Simulation summary

| crystal | case | theory | remark | segregation energy from a substitutional site in bulk Ru (negative if bound) (most stable site) [eV] |
|---|---|---|---|---|
| Ta at the (10-11)[1-210] symmetric tilt grain boundary in hcp Ru | one solute atom per 0.66 nm² | RPBE | the same calculation in r2SCAN missed its lab check | -0.35 |